Calculated properties

ordered AlSb0.125As0.875 (space group F-43m, No. 216), arsenic-site fluorine (F_As), ordered alloy, 24g Wyckoff site, 4-fold Al coordination, average bond length 2.47 Å; DD-RSH-CAM; nearest-neighbor F-Al distance (charge state +2): 1.86 Å; F off-site displacement, q = +2: 1.07 Å; nearest-neighbor F-Al distance (charge state 0): 1.89 Å; F off-site displacement, q = 0: 1.30 Å
p(2×2) buckled-dimer reconstruction of clean Ge(100), band of the Ge-O stretch of O bonded to Ge and Mo (one mode per cell) at the reacting site after the step MoO2Cl* → MoO2* + Cl* (earlier: MoO2Cl2 dissociates at its bond to Cl), 1.3 nm² supercell; r²SCAN+rVV10 (remark: the product may have lower forms); harmonic vibrational wavenumber ν̃: 509 cm⁻¹
reactant complex of the gas-phase ligand exchange Ru(acac)2(CO)2 + BH3 → RuH(acac)(CO)2 + BH2OC(CH3)(CHC(CH3)(O)), singlet; acac: acetylacetonate; ωB97X-D3(BJ); r_Ru–O (bond cleaved in the reaction): 2.06 Å; Mayer bond order of the reaction's scissile Ru–O bond: 0.69; r_B–H (bond cleaved in the reaction): 1.21 Å; Mayer bond order of the reaction's scissile B–H bond: 0.98; r(Ru–H) for the bond made in the reaction: 3.06 Å; Mayer bond order of the new Ru–H bond made by the reaction: 0.00
a free-standing (0001) film of 6 cation layers cut from wurtzite (P63mc) GaN, 2×2 cell, with 4 × (OH⁻ added on the positive face and H⁺ added on the negative face) per 35 Å² cell; r²SCAN+rVV10 (remark: not checked against measurements; the relaxation didn't fully converge); avg. cation Bader charge, cation layer no. 1 from positive polar face: 1.81 e; avg. cation Bader charge, cation layer no. 2 from positive polar face: 1.69 e; avg. cation Bader charge, cation layer no. 3 from positive polar face: 1.62 e; avg. cation Bader charge, cation layer no. 4 from positive polar face: 1.62 e; avg. cation Bader charge, cation layer no. 5 from positive polar face: 1.61 e; avg. cation Bader charge, cation layer no. 6 from positive polar face: 1.62 e